* BaGd [Pm-3m]: SevenNet-0 (machine-learned potential) cell volume per atom 45.8 Å³/atom
* Ba2LaCu3O7 [Pmmm], at 2.5 GPa: vdW-DF2 calculated E_gap 0.00 eV